β-ZrF4 (-111) facet, top Zr atom (originally bonded to 6 F) carrying 4 Br (the surface has 4 F fewer), periodic surface cell, 1.80 nm² in area
functional: r²SCAN+rVV10
remark: a state may be metastable
Bader charge of the Zr atom: 2.56 e
total Bader charge of the ligands: -2.23 e
distance the Zr atom is displaced outwards: 0.33 Å
shortest bond length between the Zr atom and the surface: 2.05 Å
remaining surface coordination of the Zr atom, ligands excluded: 3

fluorinated m-ZrO2(-111), F areal density 18.0 × 10¹⁴ cm⁻², top Zr atom (originally bonded to 6 F; already out on the surface, 6.4 Å from its lattice site) carrying 1 C2H5 (the surface has 1 F fewer), after surface restructuring, in a cell of 1.33 nm²
functional: r²SCAN+rVV10
remark: includes a rearrangement of the surface; the surface has many rebuilt forms, and lower ones may exist; the surface is metastable, as it has a lower form
Bader charge of the Zr atom: 2.61 e
total Bader charge of the ligands: -0.32 e
distance the Zr atom is displaced outwards: -2.66 Å
shortest bond length between the Zr atom and the surface: 2.05 Å
remaining surface coordination of the Zr atom, ligands excluded: 7